compound & symmetry & system & measured & theory & remark & result \\
\hline
Sc3In3TiSe8 & R-3m & Zn substituting for In, 1 in 6 & - & r2SCAN & - & lattice constant a 7.682 Å; lattice constant c 22.11 Å; mean distance from the doped site to its 6 nearest neighbours 2.921 Å; change in volume per atom -3.315 % \\
(100) CdHg₂Se₅Zn₂ surface & I-4m2 & 8.3 Å film & - & HISS & - & calculated smallest direct gap 2.050 eV \\
(100) GdGeSc surface & I4/mmm & 4.2 Å film & - & PBEsol & - & largest spin moment on one atom 7.147 μB \\
Sc4C2Bi & R-3m & Ge substituting for Bi, 1 in 4 & - & PBEsol & - & substitution energy -0.04 eV \\
BaBi₂Li₄ & R-3m & - & - & HSE06 & - & mean electron effective mass 0.36 m_e \\
(010) AgCaLaSe₃ surface & P2₁/m & 8.3 Å film & - & r2SCAN+SOC & doubtful: it includes the strain energy of another functional's geometry & surface energy 0.55 J/m2 \\
MoTi₂Zn₂Zr & Cmmm & - & - & PBEsol & - & density of states within about 0.4 eV of the Fermi level 0.820 states/eV per atom; shear modulus (Hill average) 41.38 GPa; Young's modulus (Hill average) 112.3 GPa; highest zone-centre vibration of the computed cell 253.9 cm⁻¹; energy of mixing from Ti3MoZn2 and Zr3MoZn2 in the Cmmm structure 41.87 meV/atom; Poisson's ratio (Hill average) 0.357 \\
AgCu₅P & P4/mmm & neutral Cu on the P site, 28-atom cell, from the pure elements & - & PET-OMAD-S (machine-learned potential) & - & formation energy 1.39 eV \\
Al₃Mn₄Ta & P4/mmm & - & - & PBEsol+DMFT & - & largest lasting moment of a d shell in the paramagnet 2.757 μB; largest instantaneous moment of a d shell 3.087 μB \\
(10-10) AsFeMn surface & P-62m & 10.7 Å film & - & r2SCAN+rVV10 & - & density of states within about 0.2 eV of the Fermi level 0.404 states/eV per atom; spin polarisation near the Fermi level 18.71 %; largest spin moment on one atom 3.756 μB \\
Mg6InAl & P4/mmm & - & - & PBEsol & - & density of states within about 0.4 eV of the Fermi level 0.425 states/eV per atom; shear modulus (Hill average) 17.39 GPa; Young's modulus (Hill average) 46.12 GPa; elastic constant C11 67.71 GPa; elastic constant C12 35.04 GPa; elastic constant C13 29.64 GPa \\
Ag₂RuZn₅ & C2/m & Mg incorporated on the Zn sublattice (next to 4 Ru and 8 Zn), 1 in 20 & - & PBEsol & - & substitution energy 0.08 eV \\
(010) Fe₁₁Si surface & Cmmm & 17.7 Å film & - & rMS-RPBEl & doubtful: it includes the strain energy of another functional's geometry & surface energy 2.72 J/m2 \\
Cl₂Fe₂O₄Sr₃ & I4/mmm & neutral vacant Fe site, 33-atom cell & - & HSE06 & - & net spin moment of the cell 18 μB; largest spin moment on one atom 3.399 μB \\
ordered Hf₀.₅Zr₀.₅Ga & C2 & neutral vacant Ga site (next to 2 Ga, 5 Hf and 2 Zr), 32-atom cell, from the pure elements & - & PBEsol & - & formation energy 3.13 eV \\
NiC2N2SeS & Cm & - & - & LDA+U & doubtful: it includes the strain energy of another functional's geometry & energy of mixing from NiC2N2S2 and NiC2N2Se2 in the C2/m structure 2.641 meV/atom \\
Pt4Ni3Al2 & C2/m & Co substituting for Pt (next to 4 Al, 4 Ni and 4 Pt), 1 in 16 & - & r2SCAN & - & spin polarisation near the Fermi level -39.92 %; net spin moment of the cell 9.033 μB; largest spin moment on one atom 1.798 μB \\
LaTiSb2 & P4/nmm & - & - & r2SCAN+SOC & - & density of states within about 0.2 eV of the Fermi level 0.715 states/eV per atom \\
VCr3 & Cmcm & - & - & PET-OMat-S (machine-learned potential) & - & volume 11.9 Å³/atom \\
ordered Hg₀.₇₅Zn₀.₂₅Te & I-42m & - & - & HSE06 & - & calculated smallest direct gap 0.412 eV; hole mass (harmonic mean over directions) 0.079 m_e \\
(110) Al₂Co₃Cu surface & P4mm & 3.9 Å film & - & r2SCAN+rVV10 & - & net magnetic moment 0.81 μB/atom \\
P₂SiZn & Fdd2 & - & P2SiZn (chalcopyrite, I-42d): band gap 2.17 eV & M06-SX & - & calculated band gap 2.02 eV \\
Br₂CY₂ & R-3m & two-dimensional (2D) nanosheet, 1 layer & - & rVV10 & - & ionization energy 5.76 eV \\
Ba3Sr3BiSb2Cl3 & Cm & - & - & LDA & doubtful: it includes the strain energy of another functional's geometry & energy of mixing from BaSrSbCl and BaSrBiCl in the R3m structure 0.177 meV/atom \\